Simulation summary

According to r2SCAN+U, monoclinic WNaF6 (space group C2/m) has a local magnetic moment on W of 0.45 μ_B.

At the r2SCAN level, tetragonal Ga2NiCo (space group P4/mmm) shows a local magnetic moment on Co of 0.90 μ_B and a local magnetic moment on Ni of 0.11 μ_B.

At the r2SCAN level, MoFeNi14 (space group P4/mmm) shows a local magnetic moment on Mo of 0.06 μ_B and a local magnetic moment on Fe of 3.27 μ_B.

According to r2SCAN, orthorhombic UAs2 (space group Pnma) has a local magnetic moment on U of 2.04 μ_B. Experiment gives UAs2 (tetragonal, P4/nmm) an ordered moment of 1.6 μB (for U, neutron diffraction).

At the r2SCAN+rVV10 level, Am(SO4)2·4H2O (space group Fddd) shows a local magnetic moment on Am of 4.74 μ_B.

According to r2SCAN, Fe2IrB (space group Cmcm) has a local magnetic moment on Fe of 2.64 μ_B, a local magnetic moment on Ir of 0.44 μ_B and a local magnetic moment on B of -0.16 μ_B.

According to r2SCAN+U, triclinic Li3Cr2P2O8F2 (space group P-1) has a local magnetic moment on F of 0.03 μ_B.

According to r2SCAN+rVV10, trigonal SnNpInCl6 (space group P-31c) has a local magnetic moment on Np of 3.69 μ_B.